Simulation summary

Within r²SCAN, SrLaAu4Sn4 in P4mm is found to have a formation energy of -0.6 eV/atom.

Within PET-OMat-S (machine-learned potential), CrRuIrGa in R3m is found to have a formation energy of -0.3 eV/atom.

Within SevenNet-l3i5 (machine-learned potential), Nb4Cr2IrRh in P4/mmm is found to have a formation energy of -0.3 eV/atom.

Ru6CoSi7 in P4/mmm was studied in AM05 (remark: doubtful: it includes the strain energy of another functional's geometry), where its formation energy equals -0.7 eV/atom.